First-principles data

Compound; Symmetry; Case; Method; Electronic DOS in a window of about ±0.4 eV centered on the Fermi energy [states/eV per atom]
trigonal RuMoP; P31m, #157; neutral vacant P site (9-fold site), 27-atom supercell; DFT-PBE; 0.777
MnP-type platinum monogermanide; Pnma, #62; Sn-on-Ge substitution, 1/16 substitution; DFT-PBEsol; 0.274
tetragonal Al2NiCo; P4/mmm, #123; Ru-on-Co substitution, 1/8 substitution; DFT-PBE; 0.516
C54 TiSi2; Fddd; V substituting for Ti, 12.5% V; DFT-r2SCAN; 0.307